Simulation summary

optB86b-vdW on r²SCAN geometries run on HfN (space group Fm-3m, cubic), vacancy-assisted Pd migration, on Hf's site, paired with a vacancy of Hf (remark: not checked against measurements; activation energies built on it missed their lab check) finished: migration barrier (in all three dimensions) = 3.08 eV, top of the highest hop in which the guest moves (above the lowest guest-vacancy pair) = 0.31 eV
RPBE run on diffusion of the pair of substitutional Ni and a vacancy on Si sites in bulk C54 TiSi2 (remark: not checked against measurements) finished: migration barrier = 0.78 eV
PBEsol on r²SCAN geometries run on Ti2CN (space group I41/amd, tetragonal), migration of the Cr interstitial, an ordered alloy (remark: not checked against measurements) finished: migration barrier (along [100]) = 0.63 eV, migration barrier (in all three dimensions) = 1.03 eV, solution energy at the highest saddle (against bulk Cr) = 7.57 eV
DFT (r2SCAN) run on diffusion of the interstitial N in bulk IrAl (remark: this method missed its lab check) finished: migration barrier = 0.48 eV
DFT (r2SCAN) run on Si2N2O (space group Cmc21), He migration by the interstitial mechanism, path: the lowest for long-range travel along one line, charge 0 (remark: not checked against measurements) finished: migration barrier = 0.23 eV, migration volume (positive if pressure raises the barrier) = 1.2 Å³, slope of the migration barrier with tensile biaxial strain in the (001) plane = -18 meV/%, slope of the migration barrier with tensile strain under uniaxial stress along [100] = 6 meV/%
PBEsol on r²SCAN geometries run on MoC (space group P-6m2, hexagonal), vacancy-assisted Ge migration, on C's site, paired with a vacancy of C (remark: not checked against measurements; activation energies built on it missed their lab check) finished: migration barrier (within the (001) plane) = 2.71 eV, upper bound on the migration barrier (in all three dimensions) = 5.26 eV, top of the highest hop in which the guest moves (above the lowest guest-vacancy pair) = 2.44 eV
RPBE on r²SCAN geometries run on Au (space group Fm-3m, cubic), vacancy-assisted Fe migration, on Au's site, paired with a vacancy of Au (remark: not checked against measurements) finished: migration barrier (in all three dimensions) = 0.72 eV, top of the highest hop in which the guest moves (above the lowest guest-vacancy pair) = 0.72 eV, solute-vacancy binding energy (positive if they attract) = 0.02 eV
DFT (r2SCAN) run on Mo2C (space group Pbcn, orthorhombic), migration of the Ga interstitial, axes a < c < b (remark: not checked against measurements) finished: migration barrier (along [001]) = 1.36 eV, migration barrier (in all three dimensions) = 2.11 eV, solution energy at the highest saddle (against bulk Ga) = 5.90 eV
DFT (r2SCAN) run on α-quartz GeO2 (space group P3121), Zn migration by the interstitial mechanism, path: the lowest for long-range travel along one line, charge +2 (remark: not checked against measurements) finished: migration barrier = 0.19 eV
PBEsol on r²SCAN geometries run on Nb4N3 (space group I4/mmm), Ga migration by the interstitial mechanism (remark: not checked against measurements) finished: migration barrier (within the (001) plane) = 3.82 eV, upper bound on the migration barrier (in all three dimensions) = 5.03 eV, solution energy at the highest saddle (against bulk Ga) = 7.38 eV
DFT (r2SCAN) run on NbN (space group P-6m2), Ir migration by the vacancy mechanism, on Nb's site, paired with a vacancy of Nb (remark: not checked against measurements; activation energies built on it missed their lab check) finished: migration barrier (within the (001) plane) = 3.32 eV, upper bound on the migration barrier (in all three dimensions) = 4.21 eV, top of the highest hop in which the guest moves (above the lowest guest-vacancy pair) = 3.32 eV
DFT-PBEsol run on zinc blende GaP, migration of the Be interstitial, path: the lowest for long-range travel, charge +2 (remark: not checked against measurements) finished: migration barrier = 0.86 eV, migration volume (positive if pressure raises the barrier) = -1.5 Å³, slope of the migration barrier with tensile biaxial strain in the (001) plane (minimum over orientations) = 3 meV/%, slope of the migration barrier with tensile biaxial strain in the (001) plane (maximum over orientations) = 12 meV/%, slope of the migration barrier with tensile strain under uniaxial stress along [110] (minimum over orientations) = -13 meV/%, slope of the migration barrier with tensile strain under uniaxial stress along [110] (maximum over orientations) = 19 meV/%